First-principles data

formula & space group & system & method & remark & energy relative to the P3m1 ordering with 6% unlike pairs [meV atom⁻¹] \\
\hline
ordered MoSe1.5Te0.5 & P-3m1 & - & DFT (LDA) & doubtful: it includes the strain energy of another functional's geometry & 1.231 \\
WMoN2 & P3m1 & P3m1 order with 12% unlike pairs & optB88-vdW & doubtful: it includes the strain energy of another functional's geometry & 17.40 \\